{"formula": "CdI2-type FeI2", "xc": "PW91", "magnetization M [μB per atom]": 1.33}
{"formula": "NiCo3Fe4", "sg": "#123", "xc": "PBEsol", "magnetization M [μB per atom]": 2.14}
{"formula": "VMgSrO4", "sg": "#107", "case": "15 GPa", "xc": "r²SCAN", "magnetization M [μB per atom]": 0.14}
{"formula": "Ni2La", "sg": "#191", "case": "in the unit cell of LaAg2", "xc": "LDA", "magnetization M [μB per atom]": 0.00}